DFT results

Crystal & Space group & Method & Result \\
\hline
Ba3 Bi4 In2 & No. 12 & PET-OMAD-S (machine-learned potential) & lowest zone-center optical phonon frequency (negative if imaginary) 22.29 1/cm \\
Ba4 F4 Si1 & No. 12 & PET-MAD-S 1.6 (machine-learned potential) & lowest zone-center optical phonon frequency (negative if imaginary) 44.45 1/cm \\
Al2 Fe1 Ni5 & No. 139 & EAM (force field) & lowest zone-center optical phonon frequency (negative if imaginary) 74.44 1/cm \\
ordered Ge₀.₂₅Si₀.₇₅O₂ & No. 65 & PBEsol & lowest zone-center optical phonon frequency (negative if imaginary) 200.4 1/cm; relative permittivity ε_r (electronic contribution, averaged over directions) 3.670; polarization-averaged long-wavelength refractive index 1.916 \\
MgCrFe2B4 & Pmmm & PBEsol & lowest zone-center optical phonon frequency (negative if imaginary) 158.2 1/cm \\
Cu2 Nb5 & No. 139 & PET-OMat-S (machine-learned potential) & lowest zone-center optical phonon frequency (negative if imaginary) 51.74 1/cm \\
Sc4MnPd2Zn & R-3m & PET-OMat-S (machine-learned potential) & lowest zone-center optical phonon frequency (negative if imaginary) 76.93 1/cm \\
Mn1 O6 S1 Sr1 & No. 149 & SevenNet-l3i5 (machine-learned potential) & lowest zone-center optical phonon frequency (negative if imaginary) 115.2 1/cm \\